[r²SCAN+rVV10] Nb2C (01−11)–Al (001) interface: interface spacing = 1.94 angstrom
[r²SCAN+rVV10] Bi(0001) on C(0001) (graphite structure): interface spacing = 3.73 angstrom
[r²SCAN+rVV10] Na2O (111)–Na (110) interface: interface spacing = 2.57 angstrom
[r²SCAN+rVV10] ZnTiO3 (0001)–AgMg (110) interface: interface spacing = 1.71 angstrom
[r²SCAN+rVV10] Ru(0001) on V-ended V2AlC(0001) (211 MAX structure): interface spacing = 2.12 angstrom
[r²SCAN+rVV10] Mg2SiO4 (100)–Pd (111) interface: interface spacing = 2.11 angstrom
[r²SCAN+rVV10] Y2SiO5 (−111)–Ni (111) interface: interface spacing = 1.75 angstrom
[r²SCAN+rVV10] V(110) on HfO2(210) (polar orthorhombic hafnia structure): interface spacing = 1.38 angstrom
[r²SCAN+rVV10] Sr-terminated SrZrO3 (101)–Co (0001) interface: interface spacing = 2.52 angstrom
[r²SCAN+rVV10] brookite-structured TiO2 (001)–Ru (0001) interface: interface spacing = 2.06 angstrom
[r²SCAN+rVV10] Pd(111) on MgF2(100) (rutile structure): interface spacing = 2.39 angstrom
[r²SCAN+rVV10] Pt(111) on ZrO2(001) (tetragonal zirconia structure): interface spacing = 1.98 angstrom
[r²SCAN+rVV10] HfGeO4 (112)–Pd (111) interface: interface spacing = 1.75 angstrom
[r²SCAN+rVV10] baddeleyite-structured HfO2 (111)–CuZn (110) interface: interface spacing = 1.94 angstrom
[r²SCAN+rVV10] LiGaO2 (100)–Ru (0001) interface: interface spacing = 2.02 angstrom
[r²SCAN+rVV10] KTaO3 (110)–Nb (110) interface: interface spacing = 1.37 angstrom
[r²SCAN+rVV10] TiN(001) on TiO2(110) (brookite structure): interface spacing = 1.96 angstrom
[r²SCAN+rVV10] Ti-terminated Ti5Si3 (0001)–Co (0001) interface: interface spacing = 1.50 angstrom
[r²SCAN+rVV10] brookite-structured TiO2 (001)–Sb (0001) interface: interface spacing = 2.69 angstrom
[r²SCAN+rVV10] Sb(0001) on CdF2(110) (fluorite structure): interface spacing = 2.48 angstrom
[r²SCAN+rVV10] Ta-terminated tungsten carbide-structured TaN (10−11)–Co (0001) interface: interface spacing = 2.20 angstrom
[r²SCAN+rVV10] YF3 (001)–Pd (001) interface: interface spacing = 2.04 angstrom
[r²SCAN+rVV10] BeAl2O4 (101)–Pb (001) interface: interface spacing = 1.82 angstrom
[r²SCAN+rVV10] MoO2 (010)–Cd (0001) interface: interface spacing = 2.26 angstrom